Relaxed structures from a DFT study of In on P's site in free-standing monolayer phosphorene

They can include metastable forms and reference structures, such as a clean host or a free molecule. Learned potentials proposed many of the starting structures, and made any amorphous part.

A slab (InP143), relaxed in r2SCAN+rVV10:
144
Lattice="19.7268 0 0 0 27.5215 0 0 0 18" pbc="T T F"
P 16.306 26.856 6.959
P 18.194 2.709 7.136
P 14.648 25.42 7.149
P 18.055 25.517 7.134
P 11.567 2.712 7.243
P 14.873 2.712 7.188
P 13.099 26.996 7.161
P 8.272 2.719 7.331
P 16.545 4.144 7.339
P 9.92 4.184 7.313
P 13.218 4.181 7.278
P 11.418 25.573 7.278
P 9.808 27.075 7.288
P 19.44 27.222 7.271
P 4.998 2.712 7.426
P 0.101 4.156 7.404
P 3.348 4.18 7.408
P 6.629 4.189 7.371
P 1.677 7.263 7.445
P 4.976 7.298 7.412
P 8.264 7.308 7.385
P 11.557 7.296 7.383
P 14.851 7.282 7.396
P 18.122 7.279 7.427
P 3.31 8.745 7.449
P 6.616 8.778 7.417
P 9.914 8.771 7.41
P 13.208 8.754 7.418
P 16.486 8.756 7.43
P 11.432 21.002 7.422
P 14.755 21.011 7.41
P 18.074 21.059 7.435
P 9.804 22.497 7.402
P 13.085 22.458 7.367
P 16.397 22.488 7.387
P 19.711 22.541 7.45
P 8.133 25.631 7.364
P 6.521 27.142 7.396
P 0.041 8.741 7.45
P 1.655 11.874 7.468
P 4.941 11.875 7.464
P 8.233 11.882 7.457
P 11.523 11.886 7.452
P 14.809 11.885 7.457
P 18.097 11.879 7.464
P 0.013 13.346 7.477
P 3.296 13.345 7.478
P 6.583 13.346 7.473
P 9.875 13.354 7.466
P 13.165 13.356 7.466
P 16.454 13.351 7.471
P 1.633 16.473 7.488
P 4.91 16.472 7.49
P 8.189 16.472 7.482
P 11.483 16.47 7.474
P 14.78 16.469 7.47
P 18.074 16.47 7.476
P 3.27 17.946 7.496
P 6.546 17.945 7.484
P 9.834 17.937 7.476
P 13.13 17.935 7.466
P 16.426 17.936 7.468
P 19.715 17.941 7.484
P 1.623 21.08 7.479
P 4.856 21.112 7.493
P 8.138 21.058 7.454
P 3.22 22.593 7.483
P 6.513 22.556 7.461
P 4.803 25.742 7.473
P 1.718 2.677 7.583
P 1.488 25.931 7.596
P 3.217 27.293 7.611
P 18.401 1.179 8.808
P 16.447 0.173 9.01
P 13.227 0.337 9.239
P 14.922 1.761 9.205
P 11.611 1.831 9.307
P 14.713 24.819 9.313
P 17.999 24.881 9.303
P 9.935 0.397 9.362
P 8.321 1.887 9.417
P 13.209 4.928 9.396
P 9.925 4.966 9.42
P 11.579 6.416 9.448
P 13.089 23.339 9.428
P 16.378 23.388 9.439
P 11.461 24.824 9.399
P 6.656 0.446 9.475
P 5.067 1.954 9.537
P 0.017 4.937 9.502
P 16.502 4.912 9.452
P 3.365 4.976 9.498
P 6.644 4.998 9.466
P 1.681 6.407 9.527
P 14.855 6.386 9.46
P 18.112 6.419 9.503
P 4.994 6.465 9.49
P 8.295 6.454 9.46
P 0.024 9.561 9.542
P 3.314 9.559 9.542
P 6.61 9.565 9.52
P 9.898 9.564 9.511
P 13.184 9.561 9.516
P 16.463 9.564 9.526
P 4.958 11.03 9.544
P 8.252 11.036 9.536
P 11.54 11.033 9.53
P 14.821 11.036 9.536
P 18.106 11.033 9.545
P 13.119 18.774 9.548
P 16.413 18.781 9.548
P 11.466 20.239 9.531
P 14.762 20.247 9.519
P 18.053 20.255 9.534
P 6.514 23.411 9.535
P 9.81 23.368 9.471
P 19.637 23.427 9.515
P 4.877 24.905 9.55
P 8.18 24.857 9.472
P 1.668 11.031 9.551
P 3.285 14.165 9.57
P 6.572 14.163 9.566
P 9.861 14.171 9.559
P 13.149 14.175 9.557
P 16.437 14.174 9.562
P 19.724 14.169 9.568
P 1.641 15.637 9.573
P 4.927 15.635 9.574
P 8.211 15.638 9.568
P 11.502 15.644 9.561
P 14.792 15.645 9.559
P 18.081 15.642 9.564
P 3.257 18.783 9.583
P 6.532 18.79 9.569
P 9.819 18.772 9.56
P 19.697 18.784 9.566
P 1.613 20.253 9.568
P 4.889 20.264 9.578
P 8.179 20.253 9.551
P 3.198 23.47 9.562
P 1.525 24.934 9.597
P 3.345 0.596 9.692
P 1.746 2.046 9.711
In 0.122 0.319 11.041

A slab (InP143, charge -1, net moment 1 μB), relaxed in r2SCAN+rVV10:
144
Lattice="19.7268 0 0 0 27.5215 0 0 0 18" pbc="T T F"
P 0.001 27.003 7.709
P 9.864 27.064 7.731
P 8.219 2.764 7.788
P 11.509 2.765 7.787
P 9.864 4.234 7.816
P 8.214 21.01 7.838
P 11.514 21.01 7.838
P 6.57 22.482 7.818
P 9.864 22.472 7.805
P 13.157 22.482 7.818
P 1.687 25.595 7.755
P 8.22 25.594 7.753
P 11.508 25.594 7.752
P 18.042 25.596 7.755
P 4.917 25.651 7.819
P 14.81 25.651 7.818
P 6.593 27.081 7.763
P 13.135 27.082 7.763
P 4.934 2.738 7.871
P 14.794 2.738 7.871
P 6.562 4.22 7.86
P 13.165 4.22 7.859
P 4.931 7.304 7.913
P 8.216 7.328 7.874
P 11.511 7.328 7.874
P 14.796 7.304 7.912
P 3.268 8.748 7.936
P 16.459 8.748 7.935
P 6.566 8.789 7.895
P 9.864 8.794 7.885
P 13.162 8.789 7.895
P 1.641 11.874 7.923
P 4.925 11.881 7.907
P 8.217 11.889 7.895
P 11.51 11.889 7.895
P 14.802 11.881 7.907
P 18.087 11.874 7.923
P 0 13.345 7.919
P 3.28 13.348 7.913
P 16.448 13.348 7.913
P 6.568 13.353 7.901
P 9.864 13.357 7.895
P 13.159 13.353 7.9
P 1.64 16.464 7.91
P 4.923 16.46 7.9
P 8.216 16.453 7.889
P 11.512 16.453 7.889
P 14.805 16.46 7.9
P 18.088 16.464 7.909
P 0 17.937 7.901
P 3.282 17.933 7.896
P 6.571 17.923 7.885
P 9.864 17.918 7.876
P 13.156 17.923 7.885
P 16.446 17.933 7.895
P 4.922 21.018 7.861
P 14.806 21.018 7.861
P 1.637 21.059 7.884
P 18.091 21.059 7.884
P 0.001 22.534 7.869
P 3.295 22.508 7.857
P 16.433 22.508 7.856
P 3.281 27.128 7.874
P 16.446 27.128 7.873
P 3.258 4.176 7.96
P 16.47 4.177 7.959
P 1.636 7.263 7.972
P 18.091 7.263 7.972
P 0 8.739 7.956
P 0 4.075 8.118
P 1.666 2.642 8.204
P 18.061 2.641 8.203
P 6.653 0.385 9.841
P 9.864 0.396 9.811
P 13.075 0.386 9.841
P 8.253 1.867 9.845
P 11.474 1.867 9.844
P 5.029 1.83 9.921
P 14.699 1.831 9.921
P 9.864 5.013 9.922
P 8.22 20.227 9.942
P 11.507 20.227 9.942
P 6.582 23.338 9.891
P 9.864 23.33 9.876
P 13.146 23.339 9.891
P 3.294 23.363 9.938
P 16.434 23.363 9.937
P 4.952 24.817 9.905
P 8.227 24.8 9.854
P 11.501 24.8 9.854
P 14.777 24.818 9.904
P 1.656 24.862 9.872
P 18.072 24.862 9.872
P 3.394 0.396 10.006
P 16.332 0.396 10.005
P 3.324 5.009 10.038
P 6.592 5.012 9.961
P 13.136 5.012 9.961
P 16.404 5.009 10.037
P 4.955 6.489 10
P 8.228 6.484 9.954
P 11.5 6.484 9.954
P 14.772 6.489 10
P 0 9.589 10.033
P 3.29 9.59 10.018
P 6.579 9.598 9.988
P 9.864 9.601 9.98
P 13.148 9.598 9.988
P 16.437 9.59 10.017
P 1.645 11.058 10.017
P 4.931 11.063 9.998
P 8.221 11.07 9.985
P 11.507 11.07 9.985
P 14.796 11.063 9.997
P 18.082 11.058 10.017
P 0 14.177 10.007
P 3.286 14.177 10.001
P 6.574 14.176 9.99
P 9.864 14.175 9.985
P 13.154 14.176 9.99
P 16.441 14.177 10.001
P 1.643 15.647 10.003
P 4.93 15.646 9.993
P 8.219 15.644 9.983
P 11.509 15.644 9.983
P 14.798 15.646 9.993
P 18.084 15.647 10.003
P 0 18.774 9.989
P 3.284 18.773 9.981
P 6.577 18.757 9.969
P 9.864 18.758 9.958
P 13.151 18.758 9.968
P 16.444 18.773 9.98
P 1.642 20.246 9.982
P 4.937 20.232 9.962
P 14.791 20.233 9.962
P 18.085 20.246 9.982
P 0 23.405 9.952
P 0 5.005 10.144
P 1.662 6.467 10.073
P 18.065 6.467 10.072
In 0.001 0.137 10.221
P 1.86 1.91 10.291
P 17.867 1.91 10.289

A slab (InP143, charge -1, net moment 1 μB), relaxed in HSE06:
144
Lattice="19.7035 0 0 0 27.4992 0 0 0 18" pbc="T T F"
P 6.564 22.459 7.732
P 9.852 22.45 7.722
P 13.139 22.459 7.732
P 1.685 25.59 7.705
P 8.21 25.589 7.699
P 11.494 25.589 7.698
P 18.02 25.589 7.704
P 0 26.994 7.708
P 6.584 27.076 7.733
P 9.852 27.059 7.701
P 13.12 27.076 7.732
P 8.209 2.785 7.825
P 11.494 2.785 7.825
P 0 17.898 7.843
P 3.28 17.894 7.839
P 6.565 17.885 7.831
P 9.852 17.88 7.825
P 13.138 17.885 7.831
P 16.424 17.894 7.839
P 1.637 21.031 7.792
P 4.919 20.994 7.773
P 8.205 20.986 7.756
P 11.499 20.986 7.756
P 14.785 20.994 7.772
P 18.067 21.031 7.792
P 0 22.506 7.777
P 3.292 22.483 7.767
P 16.412 22.483 7.766
P 4.908 25.647 7.767
P 14.795 25.646 7.766
P 16.429 27.121 7.849
P 4.926 2.759 7.906
P 14.778 2.76 7.905
P 6.555 4.237 7.925
P 13.149 4.237 7.925
P 9.852 4.252 7.883
P 6.562 13.322 7.943
P 9.852 13.327 7.939
P 13.142 13.322 7.942
P 1.639 16.426 7.879
P 4.919 16.422 7.873
P 8.207 16.414 7.866
P 11.497 16.414 7.865
P 14.785 16.422 7.872
P 18.065 16.426 7.878
P 3.275 27.123 7.85
P 3.256 4.2 8.019
P 16.448 4.201 8.019
P 4.928 7.301 8.006
P 8.208 7.323 7.974
P 11.496 7.323 7.974
P 14.776 7.301 8.006
P 0 8.733 8.042
P 3.266 8.744 8.026
P 16.438 8.744 8.026
P 6.56 8.783 7.994
P 9.852 8.788 7.988
P 13.144 8.783 7.994
P 1.64 11.846 7.984
P 18.064 11.846 7.984
P 4.921 11.852 7.973
P 8.208 11.859 7.965
P 11.495 11.859 7.965
P 14.783 11.852 7.973
P 0 13.315 7.956
P 3.277 13.318 7.951
P 16.426 13.318 7.951
P 1.636 7.261 8.058
P 18.068 7.261 8.058
P 1.671 2.663 8.237
P 18.033 2.664 8.237
P 0.001 4.091 8.174
P 6.645 0.365 9.814
P 9.852 0.374 9.785
P 13.059 0.364 9.813
P 8.244 1.845 9.849
P 11.46 1.845 9.849
P 3.294 23.32 9.84
P 6.575 23.305 9.797
P 9.852 23.299 9.785
P 13.129 23.305 9.797
P 16.41 23.32 9.839
P 0 23.361 9.848
P 1.658 24.813 9.792
P 4.944 24.779 9.827
P 8.216 24.767 9.776
P 11.487 24.767 9.776
P 14.76 24.779 9.826
P 18.046 24.813 9.791
P 5.023 1.808 9.925
P 14.681 1.808 9.924
P 6.569 18.748 9.89
P 9.852 18.748 9.881
P 13.135 18.748 9.89
P 0 18.764 9.903
P 3.281 18.761 9.898
P 16.423 18.761 9.898
P 1.641 20.233 9.88
P 4.931 20.22 9.866
P 8.21 20.215 9.852
P 11.493 20.215 9.852
P 14.773 20.22 9.866
P 18.062 20.233 9.88
P 3.392 0.372 9.982
P 16.313 0.372 9.981
P 6.582 4.998 10.026
P 9.852 4.998 9.989
P 13.122 4.998 10.026
P 8.218 6.469 10.037
P 11.486 6.469 10.037
P 0 14.186 10.013
P 3.282 14.186 10.009
P 6.566 14.185 10.002
P 9.852 14.184 9.999
P 13.138 14.185 10.002
P 16.422 14.186 10.009
P 1.641 15.655 9.976
P 4.924 15.654 9.97
P 8.209 15.652 9.965
P 11.495 15.652 9.964
P 14.78 15.654 9.97
P 18.063 15.655 9.976
P 3.319 4.999 10.098
P 16.385 4.999 10.098
P 1.66 6.458 10.143
P 4.95 6.478 10.078
P 14.754 6.478 10.078
P 18.044 6.457 10.143
P 0 9.59 10.104
P 3.286 9.591 10.093
P 6.571 9.6 10.071
P 9.852 9.603 10.066
P 13.133 9.6 10.071
P 16.418 9.591 10.093
P 1.642 11.06 10.076
P 4.924 11.065 10.063
P 8.21 11.073 10.055
P 11.494 11.073 10.055
P 14.779 11.065 10.063
P 18.061 11.06 10.076
In 0 0.146 10.226
P 0 4.996 10.201
P 1.874 1.899 10.302
P 17.83 1.899 10.302

A slab (InP143, charge -2), relaxed in r2SCAN+rVV10:
144
Lattice="19.7268 0 0 0 27.5215 0 0 0 18" pbc="T T F"
P 0.001 26.981 7.64
P 1.687 25.58 7.811
P 8.219 25.602 7.803
P 11.509 25.602 7.803
P 18.041 25.581 7.811
P 6.593 27.09 7.813
P 9.864 27.071 7.79
P 13.135 27.09 7.814
P 8.22 2.78 7.871
P 11.508 2.78 7.871
P 9.864 4.249 7.916
P 4.919 21.002 7.928
P 8.212 21.004 7.904
P 11.516 21.004 7.904
P 14.809 21.002 7.928
P 1.628 21.06 7.945
P 18.1 21.06 7.945
P 0.001 22.541 7.902
P 3.295 22.496 7.89
P 6.565 22.472 7.87
P 9.864 22.463 7.864
P 13.163 22.472 7.87
P 16.433 22.496 7.891
P 4.92 25.655 7.858
P 14.808 25.655 7.858
P 3.275 27.123 7.916
P 16.452 27.124 7.917
P 4.935 2.751 7.955
P 14.793 2.751 7.955
P 3.256 4.18 8.049
P 6.561 4.233 7.96
P 13.167 4.233 7.96
P 16.472 4.18 8.049
P 4.935 7.319 8.033
P 8.216 7.343 7.998
P 11.512 7.343 7.998
P 14.793 7.319 8.033
P 6.567 8.807 8.026
P 9.864 8.806 8.016
P 13.16 8.807 8.026
P 4.925 11.893 8.043
P 8.215 11.898 8.036
P 11.513 11.898 8.035
P 14.803 11.893 8.043
P 0.001 13.357 8.043
P 3.279 13.356 8.039
P 6.568 13.364 8.035
P 9.864 13.362 8.032
P 13.16 13.364 8.035
P 16.449 13.356 8.038
P 1.636 16.469 8.022
P 4.919 16.462 8.014
P 8.212 16.454 8.005
P 11.515 16.454 8.005
P 14.809 16.462 8.014
P 18.092 16.469 8.021
P 0.001 17.942 7.988
P 3.279 17.933 7.985
P 6.567 17.924 7.984
P 9.864 17.913 7.981
P 13.161 17.924 7.984
P 16.449 17.933 7.985
P 1.636 7.274 8.089
P 18.092 7.274 8.089
P 0.001 8.752 8.073
P 3.268 8.759 8.056
P 16.459 8.759 8.056
P 1.639 11.885 8.058
P 18.089 11.884 8.058
P 0 4.074 8.208
P 1.663 2.64 8.289
P 18.065 2.639 8.29
P 6.651 0.379 9.902
P 9.864 0.393 9.877
P 13.077 0.379 9.903
P 8.251 1.861 9.921
P 11.477 1.861 9.921
P 6.573 23.342 9.939
P 9.864 23.337 9.932
P 13.154 23.342 9.939
P 4.94 24.818 9.945
P 8.221 24.801 9.905
P 11.506 24.801 9.905
P 14.788 24.818 9.946
P 5.024 1.817 9.999
P 14.704 1.818 10
P 9.864 5.012 10.032
P 4.932 20.249 10.045
P 8.217 20.243 10.019
P 11.511 20.243 10.019
P 14.796 20.249 10.046
P 0.001 23.415 10.021
P 3.272 23.384 9.978
P 16.456 23.384 9.978
P 1.633 24.886 9.959
P 18.095 24.886 9.96
P 3.392 0.378 10.057
P 16.336 0.379 10.058
P 3.322 4.999 10.135
P 6.591 5.01 10.071
P 13.137 5.01 10.071
P 16.406 4.999 10.135
P 4.951 6.482 10.117
P 8.227 6.483 10.076
P 11.501 6.483 10.076
P 14.777 6.482 10.117
P 3.289 9.596 10.145
P 6.577 9.606 10.126
P 9.864 9.609 10.118
P 13.151 9.606 10.126
P 16.438 9.596 10.146
P 4.929 11.07 10.138
P 8.22 11.076 10.129
P 11.508 11.077 10.129
P 14.799 11.07 10.138
P 0.001 14.195 10.136
P 3.282 14.197 10.132
P 6.57 14.194 10.125
P 9.864 14.194 10.122
P 13.158 14.194 10.126
P 16.446 14.197 10.131
P 1.641 15.667 10.134
P 4.926 15.665 10.121
P 8.217 15.661 10.109
P 11.51 15.661 10.109
P 14.802 15.665 10.121
P 18.087 15.667 10.133
P 0.001 18.796 10.084
P 3.274 18.797 10.073
P 6.573 18.774 10.064
P 9.864 18.779 10.055
P 13.155 18.774 10.064
P 16.454 18.797 10.073
P 1.637 20.272 10.071
P 18.091 20.272 10.071
In 0 0.065 10.17
P 0 4.999 10.241
P 1.662 6.46 10.186
P 18.065 6.46 10.186
P 0.001 9.594 10.158
P 1.645 11.064 10.156
P 18.083 11.064 10.156
P 1.847 1.879 10.359
P 17.88 1.879 10.36

A slab (InP143, charge -2, net moment 2 μB), relaxed in r2SCAN+rVV10:
144
Lattice="19.7268 0 0 0 27.5215 0 0 0 18" pbc="T T F"
P 1.689 25.591 7.736
P 8.222 25.589 7.745
P 11.504 25.589 7.743
P 18.039 25.591 7.734
P 0.001 26.998 7.711
P 9.863 27.06 7.728
P 8.221 2.773 7.811
P 11.506 2.773 7.809
P 11.51 20.989 7.849
P 6.576 22.461 7.818
P 9.863 22.453 7.807
P 13.151 22.461 7.814
P 16.429 22.486 7.849
P 4.923 25.646 7.809
P 14.804 25.645 7.804
P 6.596 27.078 7.759
P 13.131 27.078 7.755
P 4.939 2.75 7.887
P 14.789 2.75 7.883
P 6.568 4.23 7.893
P 9.863 4.242 7.854
P 13.159 4.23 7.89
P 8.219 7.336 7.947
P 11.507 7.336 7.945
P 11.508 16.431 7.949
P 0.001 17.914 7.939
P 3.287 17.91 7.938
P 6.577 17.901 7.93
P 9.863 17.897 7.921
P 13.15 17.901 7.927
P 16.441 17.91 7.934
P 1.641 21.038 7.888
P 4.929 20.998 7.869
P 8.217 20.989 7.851
P 14.799 20.998 7.865
P 18.088 21.038 7.885
P 0.001 22.511 7.86
P 3.299 22.486 7.852
P 3.286 27.121 7.861
P 16.441 27.119 7.856
P 3.265 4.189 7.989
P 16.464 4.19 7.986
P 1.64 7.272 8.034
P 4.936 7.312 7.982
P 14.791 7.312 7.977
P 18.088 7.272 8.032
P 0.001 8.744 8.027
P 3.273 8.756 8.012
P 6.57 8.796 7.977
P 9.863 8.803 7.969
P 13.157 8.796 7.974
P 16.455 8.755 8.008
P 1.644 11.868 8.009
P 4.93 11.874 7.999
P 8.22 11.882 7.99
P 11.506 11.882 7.988
P 14.797 11.875 7.995
P 18.085 11.868 8.007
P 0.001 13.336 8
P 3.285 13.339 7.998
P 6.573 13.344 7.989
P 13.154 13.344 7.986
P 16.443 13.339 7.994
P 9.863 13.35 7.983
P 1.643 16.444 7.964
P 4.929 16.439 7.959
P 8.219 16.431 7.951
P 14.799 16.439 7.955
P 18.086 16.444 7.962
P 0.001 4.084 8.136
P 1.671 2.654 8.208
P 18.057 2.654 8.204
P 6.654 0.373 9.847
P 9.864 0.384 9.822
P 13.075 0.373 9.844
P 1.659 24.85 9.85
P 18.068 24.85 9.848
P 5.031 1.819 9.932
P 14.697 1.819 9.927
P 8.254 1.854 9.867
P 11.474 1.854 9.865
P 6.585 23.331 9.894
P 9.864 23.325 9.883
P 13.142 23.331 9.891
P 0 23.397 9.935
P 3.298 23.354 9.93
P 16.429 23.353 9.927
P 4.954 24.808 9.9
P 8.228 24.793 9.855
P 11.5 24.793 9.853
P 14.773 24.808 9.895
P 3.394 0.389 10
P 16.334 0.388 9.996
P 6.594 5 10.012
P 9.864 5 9.979
P 13.134 5 10.008
P 8.23 6.471 10.028
P 11.499 6.471 10.026
P 0 18.775 10.019
P 3.287 18.773 10.017
P 6.58 18.758 10.014
P 9.864 18.757 10.006
P 13.148 18.758 10.01
P 16.44 18.773 10.014
P 1.644 20.244 9.995
P 4.939 20.231 9.985
P 8.223 20.226 9.974
P 11.506 20.226 9.972
P 14.788 20.232 9.98
P 18.083 20.244 9.993
P 3.326 4.998 10.081
P 16.401 4.998 10.077
P 1.662 6.452 10.129
P 4.959 6.476 10.067
P 14.769 6.476 10.062
P 18.065 6.453 10.127
P 0 9.582 10.114
P 3.292 9.584 10.105
P 6.582 9.592 10.085
P 9.864 9.594 10.081
P 13.146 9.592 10.081
P 16.435 9.584 10.101
P 1.646 11.051 10.107
P 4.934 11.056 10.097
P 8.222 11.065 10.091
P 11.506 11.065 10.089
P 14.794 11.056 10.093
P 18.081 11.051 10.104
P 0 14.18 10.087
P 3.288 14.179 10.087
P 6.576 14.179 10.084
P 9.864 14.177 10.082
P 13.152 14.179 10.08
P 16.439 14.179 10.083
P 1.644 15.649 10.071
P 4.932 15.648 10.069
P 8.221 15.647 10.067
P 11.507 15.647 10.065
P 14.795 15.648 10.065
P 18.083 15.649 10.068
In 0.001 0.127 10.229
P 0 4.99 10.176
P 1.859 1.899 10.289
P 17.868 1.898 10.285

A slab (InP143), relaxed in HSE06:
144
Lattice="19.7035 0 0 0 27.4992 0 0 0 18" pbc="T T F"
P 0 26.886 7.549
P 1.734 25.528 7.67
P 17.969 25.528 7.671
P 8.221 25.565 7.847
P 11.483 25.565 7.847
P 9.852 27.045 7.828
P 6.607 27.064 7.834
P 13.097 27.064 7.834
P 4.941 25.621 7.864
P 14.763 25.621 7.864
P 3.301 27.102 7.868
P 16.403 27.102 7.868
P 8.209 2.801 7.971
P 11.495 2.801 7.972
P 6.565 22.438 8.005
P 9.852 22.421 7.989
P 13.139 22.438 8.005
P 0 22.466 8.034
P 4.928 2.764 8.056
P 14.776 2.764 8.056
P 6.552 4.251 8.109
P 9.852 4.27 8.062
P 13.152 4.251 8.11
P 1.647 21.01 8.117
P 4.908 20.991 8.117
P 8.202 20.96 8.078
P 11.502 20.96 8.078
P 14.796 20.991 8.117
P 18.057 21.01 8.117
P 3.284 22.476 8.061
P 16.42 22.476 8.061
P 3.25 4.19 8.233
P 16.454 4.19 8.234
P 8.206 7.33 8.242
P 11.498 7.331 8.242
P 0 17.901 8.248
P 3.281 17.901 8.244
P 6.562 17.896 8.232
P 9.852 17.892 8.224
P 13.142 17.896 8.233
P 16.423 17.901 8.245
P 1.636 7.275 8.34
P 4.922 7.311 8.282
P 14.782 7.311 8.283
P 18.068 7.276 8.34
P 3.266 8.758 8.334
P 6.557 8.789 8.295
P 9.852 8.795 8.285
P 13.147 8.789 8.296
P 16.438 8.758 8.334
P 1.64 11.862 8.35
P 4.922 11.868 8.337
P 8.209 11.874 8.327
P 11.495 11.874 8.327
P 14.782 11.868 8.338
P 0 13.33 8.342
P 3.278 13.333 8.337
P 6.563 13.338 8.327
P 9.852 13.341 8.322
P 13.141 13.338 8.327
P 16.425 13.333 8.337
P 1.64 16.434 8.284
P 4.919 16.431 8.279
P 8.206 16.428 8.27
P 11.498 16.428 8.271
P 14.784 16.431 8.279
P 18.063 16.434 8.284
P 1.664 2.663 8.401
P 18.039 2.663 8.401
P 0 4.098 8.388
P 0 8.747 8.352
P 18.064 11.862 8.35
P 1.634 24.927 9.798
P 18.07 24.927 9.798
In 0 0.22 9.927
P 6.658 0.338 9.923
P 13.046 0.338 9.923
P 9.852 0.366 9.912
P 3.417 0.29 10.028
P 16.287 0.29 10.028
P 5.021 1.758 10.045
P 8.242 1.833 9.983
P 11.462 1.833 9.983
P 14.683 1.758 10.046
P 9.852 23.344 10.02
P 6.57 23.367 10.031
P 13.134 23.367 10.032
P 0 23.473 10.028
P 8.221 24.817 9.956
P 11.482 24.817 9.956
P 4.961 24.866 9.971
P 14.742 24.866 9.972
P 3.278 23.451 10.083
P 16.426 23.451 10.084
P 6.583 4.952 10.233
P 9.852 4.953 10.191
P 13.121 4.952 10.233
P 1.64 20.271 10.225
P 4.929 20.264 10.227
P 8.21 20.26 10.2
P 11.494 20.26 10.2
P 14.775 20.264 10.228
P 18.064 20.271 10.225
P 3.317 4.959 10.327
P 16.387 4.959 10.327
P 4.953 6.432 10.334
P 8.219 6.424 10.284
P 11.485 6.424 10.284
P 14.751 6.432 10.334
P 0 18.801 10.293
P 3.281 18.801 10.29
P 6.569 18.791 10.279
P 9.852 18.791 10.268
P 13.135 18.791 10.279
P 16.423 18.801 10.291
P 0 4.963 10.433
P 1.663 6.422 10.405
P 18.041 6.423 10.406
P 0 9.569 10.429
P 3.286 9.569 10.416
P 6.57 9.57 10.388
P 9.852 9.571 10.38
P 13.133 9.57 10.388
P 16.418 9.569 10.416
P 1.643 11.039 10.427
P 4.928 11.04 10.412
P 8.211 11.042 10.4
P 11.493 11.043 10.4
P 14.776 11.04 10.413
P 18.061 11.039 10.428
P 0 14.183 10.407
P 3.284 14.183 10.403
P 6.568 14.183 10.395
P 9.852 14.184 10.39
P 13.136 14.183 10.395
P 16.42 14.183 10.404
P 1.642 15.653 10.378
P 4.925 15.653 10.373
P 8.209 15.655 10.366
P 11.495 15.655 10.366
P 14.779 15.653 10.374
P 18.062 15.653 10.378
P 1.895 1.787 10.451
P 17.809 1.787 10.451

A slab (InP143, charge -1, net moment 1 μB), relaxed in HSE06:
144
Lattice="19.7035 0 0 0 27.4992 0 0 0 18" pbc="T T F"
P 9.852 27.031 7.732
P 4.926 2.739 7.845
P 14.778 2.738 7.847
P 8.209 2.763 7.761
P 11.495 2.763 7.762
P 6.554 4.218 7.829
P 9.852 4.232 7.785
P 13.15 4.218 7.83
P 8.207 7.333 7.844
P 11.497 7.333 7.844
P 9.852 22.449 7.843
P 1.684 25.562 7.779
P 4.908 25.62 7.838
P 8.21 25.562 7.768
P 11.495 25.562 7.769
P 14.796 25.621 7.841
P 18.02 25.563 7.781
P 0 26.967 7.756
P 6.583 27.048 7.763
P 13.121 27.048 7.766
P 3.256 4.183 7.929
P 16.448 4.183 7.93
P 1.636 7.268 7.939
P 4.927 7.31 7.88
P 14.777 7.31 7.881
P 18.068 7.268 7.939
P 0 8.743 7.93
P 3.265 8.754 7.911
P 6.559 8.795 7.873
P 9.852 8.8 7.865
P 13.145 8.795 7.874
P 16.439 8.754 7.911
P 1.639 11.876 7.925
P 4.92 11.884 7.91
P 8.208 11.891 7.9
P 11.496 11.891 7.9
P 14.783 11.884 7.911
P 18.064 11.876 7.925
P 0 13.346 7.935
P 3.277 13.349 7.929
P 16.427 13.349 7.93
P 6.561 13.355 7.917
P 9.852 13.359 7.913
P 13.143 13.355 7.919
P 8.207 16.443 7.928
P 11.497 16.443 7.929
P 1.638 16.454 7.946
P 4.918 16.45 7.937
P 14.786 16.45 7.938
P 18.065 16.454 7.946
P 0 17.925 7.944
P 3.279 17.922 7.938
P 6.565 17.913 7.927
P 9.852 17.908 7.92
P 13.139 17.913 7.929
P 16.425 17.922 7.939
P 1.636 21.032 7.924
P 4.918 20.994 7.902
P 8.205 20.987 7.882
P 11.5 20.988 7.884
P 14.786 20.995 7.904
P 18.067 21.033 7.925
P 0 22.506 7.904
P 3.292 22.481 7.892
P 6.564 22.458 7.853
P 13.14 22.458 7.856
P 16.412 22.482 7.894
P 3.275 27.097 7.882
P 16.429 27.098 7.885
P 0 4.077 8.087
P 1.67 2.65 8.181
P 18.033 2.65 8.182
P 6.646 0.396 9.82
P 9.851 0.406 9.79
P 13.057 0.397 9.822
P 8.244 1.878 9.81
P 11.459 1.878 9.811
P 5.024 1.843 9.889
P 14.679 1.843 9.892
P 6.583 5.015 9.916
P 9.852 5.014 9.877
P 13.12 5.015 9.917
P 8.218 6.485 9.909
P 11.485 6.485 9.91
P 6.576 23.324 9.91
P 9.852 23.318 9.898
P 13.128 23.325 9.913
P 1.66 24.833 9.883
P 4.945 24.8 9.917
P 8.217 24.788 9.864
P 11.487 24.788 9.865
P 14.759 24.8 9.92
P 18.045 24.833 9.884
P 3.393 0.408 9.99
P 16.311 0.409 9.993
P 3.321 5.015 9.994
P 16.383 5.015 9.995
P 1.661 6.472 10.026
P 4.951 6.493 9.955
P 14.753 6.493 9.956
P 18.043 6.472 10.027
P 0 9.576 10.001
P 3.287 9.577 9.987
P 6.572 9.586 9.96
P 9.852 9.588 9.954
P 13.132 9.586 9.961
P 16.417 9.577 9.988
P 1.643 11.044 9.998
P 4.926 11.049 9.981
P 14.778 11.049 9.982
P 18.061 11.044 9.998
P 8.211 11.057 9.97
P 11.493 11.057 9.971
P 0 14.159 10.017
P 3.283 14.159 10.011
P 6.566 14.158 10.001
P 9.852 14.157 9.998
P 13.138 14.158 10.003
P 16.421 14.158 10.012
P 1.642 15.629 10.021
P 4.924 15.628 10.013
P 8.209 15.626 10.005
P 11.494 15.626 10.006
P 14.78 15.628 10.014
P 18.063 15.629 10.022
P 6.57 18.74 10.001
P 9.852 18.741 9.992
P 13.134 18.74 10.003
P 0 18.757 10.019
P 3.282 18.754 10.011
P 16.423 18.754 10.013
P 1.642 20.227 10.009
P 4.931 20.215 9.992
P 8.211 20.21 9.976
P 11.493 20.21 9.977
P 14.773 20.215 9.995
P 18.062 20.227 10.01
P 3.295 23.338 9.956
P 16.409 23.339 9.959
P 0.001 23.382 9.966
P 0 5.013 10.099
In 0 0.184 10.255
P 1.873 1.941 10.267
P 17.831 1.942 10.268
